{"formula": "a free-standing (101) film of 8 cation layers cut from polar orthorhombic (Pca21) Hf0.5Zr0.5O2", "case": "polar axis c, Hf and Zr in alternate planes, with 3 NH3 taken up on each face per 37 Å² cell", "xc": "r2SCAN on r2SCAN+rVV10 geometries", "remark": "not checked against measurements; includes the effect of the field from its faces' net charge; the bare film is only metastable; it may have no barrier to the lower form; only metastable", "ΔE per adsorbed NH₃ with respect to the clean film (negative when adsorption is favored) [eV]": -1.026}